Simulation summary

Compound  Symmetry  Case  Theory  Remark  Result
CoPt$_{9}$Sn$_{2}$  P4/mmm  -  r2SCAN+rVV10  not the ground state  density of states within about 0.4 eV of the Fermi level 0.567 states/eV per atom; spin polarisation near the Fermi level -11.15 %; largest spin moment on one atom 2.465 μB
BaAgO2  P4/mmm  -  DFT (LDA)  -  density of states within about 0.4 eV of the Fermi level 0.274 states/eV per atom
Ta$_{3}$WCu$_{4}$Al$_{4}$  Cm  hafnium substituting for tantalum (Hf$_\text{Ta}$) (next to 7 Al, 5 Cu, 1 Ta and 3 W), 1 in 9  optPBE-vdW  -  density of states within about 0.4 eV of the Fermi level 0.470 states/eV per atom
HfTa$_{3}$C$_{4}$  Cmmm  neutral tantalum-on-hafnium antisite defect (Ta$_\text{Hf}$), 32-atom cell  DFT-r2SCAN  -  density of states within about 0.4 eV of the Fermi level 0.289 states/eV per atom
NbPtSi  Pnma  -  DFT-HSE06  -  density of states within about 0.4 eV of the Fermi level 0.402 states/eV per atom
Ta5Nb3Co8  Cm  -  DFT-PBEsol  -  density of states within about 0.4 eV of the Fermi level 0.725 states/eV per atom; energy of mixing from TaCo and NbCo in the Cmcm structure 0.340 meV/atom
rock-salt YP  Fm$\bar{3}$m  neutral hydrogen in an interstitial position (H$_\text{i}$), 32-atom cell  MS1  -  density of states within about 0.4 eV of the Fermi level 0.106 states/eV per atom
VW$_{2}$CN$_{2}$  P3m1  neutral missing carbon atom (Va$_\text{C}$), 24-atom cell  rSCAN  -  density of states within about 0.4 eV of the Fermi level 0.376 states/eV per atom
2H-TaSe$_{2}$  P6$_{3}$/mmc  zirconium substituting for tantalum (Zr$_\text{Ta}$), 12.5% Zr  r2SCAN+rVV10  doubtful: the cells may differ in a second way, such as a distortion that only some of them made, so their differences needn't come from the stated change  density of states within about 0.4 eV of the Fermi level 0.514 states/eV per atom
Mg$_{2}$FeRh$_{4}$Ge  P4/mmm  -  DFT-PBEsol  -  density of states within about 0.4 eV of the Fermi level 0.348 states/eV per atom; spin polarisation near the Fermi level -4.60 %; largest spin moment on one atom 3.294 μB
HfZr$_{4}$C$_{4}$  I4/m  -  MS-PBEl  -  density of states within about 0.4 eV of the Fermi level 0.273 states/eV per atom
CrNbCN  P4/mmm  -  DFT-r2SCAN  -  density of states within about 0.4 eV of the Fermi level 0.340 states/eV per atom; largest spin moment on one atom 2.631 μB